Calculated properties

- a free-standing (101) film of 8 cation layers cut from polar orthorhombic (Pca21) HfO2, polar axis c, at +3% biaxial strain, with 1 × (OH⁻ added on the positive face and H⁺ added on the negative face) per 39 Å² cell: r2SCAN+rVV10 (remark: not checked against measurements) effective coordination number in cation layer 7 (counted from the polarization's positive face) 6.4, effective coordination number in cation layer 8 (counted from the polarization's positive face) 4.9
- freestanding (101)-oriented Hf0.5Zr0.5O2 thin film 8 cation layers thick, cut from the ferroelectric orthorhombic Pca2_1 phase, c as the polar axis, Hf layers alternating with Zr layers, each surface carrying 2 adsorbed H2O per 37 Å²: r2SCAN+rVV10 (remark: not checked against measurements; it may have no barrier to the lower form; only metastable) effective coordination number in cation layer 7 (counted from the polarization's positive face) 6.7, effective coordination number in cation layer 8 (counted from the polarization's positive face) 5.8